DFT results

cubic Laves phase YbIr2 was studied in DFT (r2SCAN), where its σ_abs/V for a small spherical nanoparticle in water at λ = 400–700 nm equals 12 μm²/μm³ and its σ_abs/V for a small spherical nanoparticle in water at λ = 700–1350 nm equals 2.6 μm²/μm³.